formula; space group; case; functional; result
Li3VO4; Pmn21; -; r2SCAN; net magnetic moment μ 0.0 μB/atom
LiGaO2; I41/amd; -; HSE06; net magnetic moment μ 0.0 μB/atom
(111) pyrite-type nickel diarsenide surface; Pa3̄; no spin; LDA; work function 4.9 eV
HgCd₄S₅; R3m; -; r2SCAN+rVV10; net magnetic moment μ 0.0 μB/atom
(102) Ni₄OsPt₁₀Zn surface; P4/mmm; -; r2SCAN; E_surf 2.0 J m-2
Ba₇NiFe₈As₁₆O₄₄; Pm; -; r2SCAN+U; "modulus of elasticity in shear 33 GPa; Young's modulus of elasticity 84 GPa"
GeMo₂O₅; C2/c; -; r2SCAN+U; ΔHf -1.9 eV atom⁻¹
(001) Mn₂Co₂Al surface; I4/mmm; -; r2SCAN; work function 3.6 eV